DFT results

formula, case, functional, remark, "final-state energy minus the summed energies of the lone neutral dangling bond, gas-phase H2 and a hole at the Si valence band edge [eV]"
Si dangling bond back-bonded to two Si and one O near the Al2O3/Si(001) interface, "0.6 Å into the Si from interface 1, the upper (001) face of Si against Al2O3, total charge +1, reaction: Si-H + H on an anion → bare Si + H2", DFT-HSE06, one path at one site in one model; the end is hardly a minimum; this method missed its lab check, -0.36